Computed values

1. Ni12Pd3Mn (space group P4/mmm, No. 123): r2SCAN meta-GGA magnetic moment per atom 0.9 μB per atom